| formula | symmetry | system | functional | remark | top zone-centre optical mode [cm⁻¹] | expt. |
|---|---|---|---|---|---|---|
| ramsdellite titanium dioxide | Pnma | at 20 GPa | PET-OMAD-S (machine-learned potential) | without LO-TO splitting | 855 | TiO2 (rutile, P42/mnm) at ambient pressure: highest zone-centre phonon = 826 cm⁻¹ (Raman-active B2g mode) |
| As2 Bi1 Cs1 Zn4 | P4/mmm | at 1.5 GPa | PET-OMAD-S (machine-learned potential) | without LO-TO splitting | 228 | - |